{"compound": "HfIr2In", "space_group": "I4/mmm, no. 139", "system": "(100) surface plane, 4.3 Å slab", "method": "MS-PBEl", "work function Φ [eV]": 4.3}
{"compound": "SrGa5", "space_group": "P6/mmm, no. 191", "system": "(11-20) surface plane, 6.8 Å slab", "method": "PBEsol", "work function Φ [eV]": 3.6}
{"compound": "SrRuPF", "space_group": "P4/nmm, no. 129", "system": "(100) surface plane, 8.0 Å slab", "method": "r2SCAN+SOC", "work function Φ [eV]": 3.5}
{"compound": "TiW2NbO8", "space_group": "Cmm2, no. 35", "system": "(010) surface plane, 10.3 Å slab", "method": "OFR2", "work function Φ [eV]": 3.9}
{"compound": "ordered Sc2In0.5Al0.5", "system": "(11-20) thin film, thickness of about 7 Å, with substitution of the outermost Al by Ge", "method": "LDA", "work function Φ [eV]": 3.9}
{"compound": "SrCa2Ir", "space_group": "Cmcm", "system": "(001) surface, 9.2 Å film", "method": "LDA", "work function Φ [eV]": 1.8}
{"compound": "Pd7Cu5", "space_group": "C2/m, no. 12", "system": "(100) surface plane, 3.6 Å slab", "method": "HSE12s", "work function Φ [eV]": 4.6}
{"compound": "MgGa2Te4", "space_group": "R-3m, no. 166", "system": "2D form, layer number N = 1", "method": "rVV10", "work function Φ [eV]": 4.7}
{"compound": "ordered Hf0.6Zr0.4S0.8Se1.2", "system": "antimony incorporated on the hafnium sublattice (next to 6 Se) in a sheet, 1 in every 6 substituted", "method": "r2SCAN+rVV10", "remark": "doubtful", "work function Φ [eV]": 6.0}
{"compound": "La2AsTe", "space_group": "R-3m, no. 166", "system": "(10-10) surface plane, 11.4 Å slab", "method": "r2SCAN+SOC", "work function Φ [eV]": 3.3}
{"compound": "Cu2SnBr6", "system": "neutral bromine vacancy defect in a sheet, 36-atom host supercell", "method": "PBEsol", "work function Φ [eV]": 5.6}
{"compound": "IrBiP", "space_group": "P21/c", "system": "(010) surface, 9.4 Å film", "method": "r2SCAN", "work function Φ [eV]": 4.7}